Computed values

Q: What does PBEsol give for a step kink (step edge ∥ [-111]) on the (211) surface of Mo in Im-3m, cubic (averaged over molybdenum atoms having 8 neighbors within a 3.25 Å radius, from high-index (15 7 10) without reconstruction, 8.1 Å between kinks, terraces of width 11.6 Å)?
A: The outward displacement from the bulk site (normal to the vicinal surface) is -0.19 Å, the mean change in its bond lengths from the bulk is -2.9 % and the centre of its occupied d states (relative to the Fermi level) is -2.20 eV.

Q: What does r²SCAN+rVV10//rev-vdW-DF2 give for the NiCl2* → NiCl* + Cl* step on NiSi2(111) with Si termination and 8.7 Cl per nm² preadsorbed (supercell area of 1.15 nm²) (remark: the same calculation in rev-vdW-DF2 missed its lab check on clean surfaces' barriers; the saddle has no imaginary mode on a rigid slab; the surface itself rearranges)?
A: The energy of the transition state less that on the clean surface, both relative to the gas is 3.07 eV.